Q: What does DD-PBE0 on HSE06 geometries give for Ag_Zn–V_Zn in B4 ZnO (charge 0, spin 1/2, about Cs symmetry, nucleus: Zn with 4 O at 1.94 to 2.01 Å, 2.01 Å from the atom with the most spin)?
A: The quadrupole coupling eQVzz/h of ⁶⁷Zn is 18.2 MHz and the net spin on the atom (in its Voronoi cell) is 0.004 electrons.

Q: What does HSE give for Zn_Sn in rutile SnO2 [P42/mnm] (charge +2, spin 2, about C2v symmetry, nucleus: Zn with 4 O at 1.93 to 2.08 Å, part of the defect, 2.33 Å from the atom with the most spin) (remark: a lower, rearranged state exists)?
A: The quadrupole coupling eQVzz/h of ⁶⁷Zn is -26.5 MHz, the field-gradient asymmetry η is 0.16, the net spin on the atom (in its Voronoi cell) is 0.006 electrons, the net s spin on the atom (in its PAW sphere) is -0.009 electrons, the net p spin on the atom (in its PAW sphere) is -0.011 electrons and the net d spin on the atom (in its PAW sphere) is 0.025 electrons.